Computed values

an O vacancy with added 2 H near the interface of amorphous La2O3 on amorphous SiO2, 0.5 Å into the amorphous La2O3 from interface 1 by HSE06 (remark: one site in one model; a nearby site is lower; a lower state of another sort isn't counted; includes a wider rearrangement of the stack; a lower structure may be missing; the passivant doesn't stay bonded at the defect; an unsure charge correction; not checked against measurements) -> defect passivation energy, H₂ molecule reference, mid-gap Fermi level of amorphous La₂O₃ (negative = energy released) -1.70 eV
ordinary Si-Si bond with 2 additional hydrogen atoms close to the interface between SiO₂ and Si₀.₇₅Ge₀.₂₅(001) coherently strained to Si, z = 1.6 Å into Si₀.₇₅Ge₀.₂₅, with z = 0 at interface 1 by HISS (remark: one site in one model; includes a wider rearrangement of the stack; its depth differs with its charge; not checked against measurements) -> ΔE_rxn for passivation at E_F = (E_C + E_V)/2 of Si₀.₇₅Ge₀.₂₅ (molecular H₂ reservoir, negative = exothermic) 0.08 eV